crystal, symmetry, case, measured, functional, work function φ [eV]
Zn3Y2, "Immm, orthorhombic", (103) surface, -, r2SCAN meta-GGA, 3.55
Sn3Ba5, "I4/mcm, tetragonal", (102) surface, -, r2SCAN meta-GGA, 2.49
LaPd2Sb2, P4/nmm, (102) surface, -, r2SCAN meta-GGA, 3.97
Au2CuPd8, "C2/m, monoclinic", (112) surface, -, r2SCAN meta-GGA, 5.22
NiTaGe, "Pnma, orthorhombic", "(210) surface, spin polarisation off", -, r2SCAN meta-GGA, 4.60
TaMnPt6, P4/mmm, (111) surface, -, r2SCAN meta-GGA, 4.98
barium-I, -, (310) surface, Ba (Im-3m): work function 2.52 eV (thermionic), r²SCAN+rVV10, 2.35
MoTa2, "I4/mmm, tetragonal", (103) surface, -, r²SCAN+rVV10, 4.88